## O-doped Si (Fd-3m, 3.9×10²⁰ cm⁻³, 0.781 at.% substitutional O), neutral dopants in a periodic supercell, undoped r2SCAN lattice parameters, C_2v site symmetry, without SOC
TASK on r²SCAN geometries results
remark: not checked against measurements
valence-band shift ΔE_v relative to the undoped crystal, aligned at the host cores: -0.042 eV
remaining spectral weight at the top of the valence band: 90 %
VBM weight on O: 0.6 %
shift of the conduction band minimum on doping, referenced to the host atomic cores: 0.003 eV
band-unfolding weight of the CBM state: 93 %
O contribution to the conduction band minimum: 0.6 %

## silicon carbodiimide nitride (Si2CN4) in #41, point defect Zn_C
HSE06 hybrid DFT results
ZPL for capture of a valence-band hole (initial charge state -2): 2.96 eV
relaxation energy for hole capture in charge state -2: 0.87 eV
average phonon energy for hole capture in charge state -2: 89 meV
lower-bound Huang-Rhys factor for capture of a hole by the defect with charge -2: 9.8
crossing-point barrier for nonradiative multiphonon hole capture by the center in charge state -2: 1.25 eV
peak emission energy E_em for hole capture at charge -2 (if radiative): 2.09 eV